Calculated properties

crystal  symmetry  theory  remark  ΔEf [eV atom⁻¹]
Nb2B3  Imm2, no. 44  AM05  -  -0.61
MnAlSi  I4mm, no. 107  DFT (r2SCAN)  -  -0.30
Heusler TiFe2Sn  Fm-3m, no. 225  DFT (PBEsol)  -  -0.35
InGaAl4N2As4  Cm  BEEF-vdW  doubtful: it includes the strain energy of another functional's geometry  -0.27
ordered Sr0.5Ca0.5Si2  P-3m1, no. 164  r2SCAN-L  -  -0.38
Mg3ZnAg2  P4/mmm  MS-PBEl  -  -0.23
WMo2AlN4  P3m1, no. 156  PET-OMAD-S (machine-learned potential)  -  -0.54
VZn3  Cmcm, no. 63  SevenNet-0 (machine-learned potential)  -  -0.01